Calculated properties

Compound & Space group & System & Method & Remark & Mean electron mass [m_e] & measured \\
\hline
SnZnSSe & P3m1 & +3% biaxial strain in the (0001) plane & r2SCAN+rVV10 & - & 0.15 & - \\
monoclinic Al4GaInAs4P2 & Cm, monoclinic & on the lattice of InGaAl4Sb4P2 & GGA-PBEsol & doubtful: the gap is so narrow that the bands may be inverted & 0.03 & - \\
CsCdCoH$_{6}$ & P312 & at 3 GPa & vdW-DF3-opt1 & - & 0.99 & - \\
R-Nb$_{2}$O$_{5}$ & C2/m & -2% biaxial strain in the (010) plane & LAK & - & 0.62 & unstrained Nb2O5 (phase not stated): electron mass = 3 m_e (density-of-states) \\
Cs$_{2}$MgSnSe$_{4}$ & I$\bar{4}$2m & - & HSE & - & 0.33 & - \\
BaSc$_{4}$O$_{7}$ & Pmmn & - & r²SCAN & - & 0.56 & - \\
BaSrCa2As2O & I4mm & - & r²SCAN & - & 0.26 & - \\
C6H4ClNO & P21 & -2% biaxial strain in the (100) plane & mTASK & doubtful & 4.30 & - \\
K$_{2}$TeI$_{6}$ & I4/m & on the lattice of K2TeAt6 & GGA-PBEsol & - & 0.62 & - \\
CsLaSn2O6 & P4/mmm & -1% uniaxial strain along [001] & r2SCAN+rVV10 & - & 0.21 & - \\
GeSiCSn & I212121 & +1% uniaxial strain along [010] & r²SCAN & - & 0.38 & - \\
Ge$_{6}$SnSe$_{8}$ & R$\bar{3}$ & - & rev-vdW-DF2 & doubtful: the gap is so narrow that the bands may be inverted & 0.79 & - \\
IrAsTe & Pca2$_{1}$ & -2.25% uniaxial strain along [010] & mBJ & - & 0.77 & - \\
PF$_{4}$ & P1 & - & vdW-DF-C09 & - & 1.25 & - \\
C$_{14}$H$_{14}$Cl$_{2}$HgN$_{2}$O & P$\bar{1}$ & at 3 GPa & rVV10 & doubtful & 2.30 & - \\
InBN2 & R3m & - & HSE & - & 0.24 & - \\
ordered ZnSe$_{0.125}$Te$_{0.875}$ & Pmm2 & - & BEEF-vdW & - & 0.09 & - \\
C7H4NiO2S7 & C2/c & at 2 GPa & vdW-DF-cx & - & 2.28 & - \\
Rb$_{2}$InH$_{5}$ & P4/mmm & - & DFT-LDA & - & 0.38 & - \\
K$_{2}$NbVS$_{4}$ & P$\bar{6}$m2 & - & TASK & doubtful & 0.81 & - \\
RbLiH$_{2}$Br$_{2}$Cl$_{2}$ & C2 & -1.2% uniaxial strain along [010] & HSE & - & 0.44 & - \\
H3CdSCl3 & Pm & - & r2SCAN+D3(BJ) & - & 0.27 & - \\
C$_{20}$H$_{18}$ & C2 & +1.2% biaxial strain in the (001) plane & r2SCAN+rVV10 & - & 3.24 & - \\
C$_{6}$H$_{4}$BBrO$_{2}$ & C2/c & -1.5% biaxial strain in the (001) plane & r²SCAN & - & 1.64 & - \\
W$_{3}$S$_{2}$Se$_{2}$Te$_{2}$ & P3m1 & at 1 GPa & rev-vdW-DF2 & - & 0.57 & - \\
RbCl$_{2}$ & I4/mmm & - & GGA-PBEsol & - & 1.23 & - \\
ScHSSe & Cmc21 & +3% biaxial strain in the (010) plane, other dimensions held & HSE06+D3(BJ) & - & 1.05 & - \\
Pb$_{5}$H$_{10}$N$_{2}$Te$_{2}$ & C2/c & at 6 GPa & rVV10 & - & 0.53 & - \\
tetragonal AuCsBr3 perovskite & I4/mmm, tetragonal & -2.4% biaxial strain in the (001) plane & r²SCAN & - & 0.13 & - \\
Sc$_{3}$InAlN$_{5}$ & R3m & at 2 GPa & rev-vdW-DF2 & - & 0.47 & - \\
trigonal O8 P2 Sr1 Ti1 & P-3m1 & - & r²SCAN & - & 1.20 & - \\
PbH3BrClF & Pnma & - & r2SCAN+D3(BJ) & - & 1.69 & - \\